{"compound": "SrPtCu", "space_group": "Imma", "method": "r²SCAN", "average volume per atom [A^3/atom]": 19.1}